How well do first-principles methods describe rock-salt NaF (Fm-3m)?

Electronic dielectric constant: calculated: r2SCAN0 1.75; HSE06+D3 1.78; r2SCAN, on the r2SCAN+rVV10 structure 1.82; hybrid DFT (HSE06) 1.77; PBE+D3(BJ) 1.871; PBE+D3 1.87; PBE0 1.77; r2SCAN with independent particles and HSE06's gap, on the r2SCAN structure 1.76; RPBE 1.82; DFT (r2SCAN) 1.816; HSEsol 1.79; DFT (PBE) 1.86; DFT (LDA) 1.89; DFT (PBEsol) 1.884 | experiment: 1.7 (from n squared); 1.74 (NaCl structure, square of refractive index); 1.75
Young's modulus: calculated: rev-vdW-DF2 77.19 GPa; PBE0 80.2 GPa; revPBE+D3 76.9 GPa; DFT (PBE) 72.7 GPa; BEEF-vdW 76.7 GPa; hybrid DFT (HSE06) 80 GPa; vdW-DF-cx 72.09 GPa; BLYP 72.5 GPa; LAK 93.6 GPa; DFT (r2SCAN) 87.6 GPa; vdW-DF2 80.9 GPa; DFT (LDA) 92.64 GPa; HSE06+D3 91.7 GPa; OFR2 87.6 GPa | experiment: 76 GPa
TO phonon: calculated: HSE06+D3 274 cm⁻¹; PET-OMat, harmonic, on a structure that the potential relaxed and DFT didn't 228 cm⁻¹; DFT (PBE) 224 cm⁻¹; hybrid DFT (HSE06) 238 cm⁻¹; r2SCAN+D4 265 cm⁻¹; r2SCAN+D3 275 cm⁻¹; MS2 250 cm⁻¹; PBE0 239 cm⁻¹; DFT (r2SCAN) 262 cm⁻¹; RPBE 197 cm⁻¹; HSEsol 251 cm⁻¹; DFT (PBEsol) 240 cm⁻¹; revTPSS 232 cm⁻¹; DFT (LDA) 276 cm⁻¹ | experiment: 238.9 cm⁻¹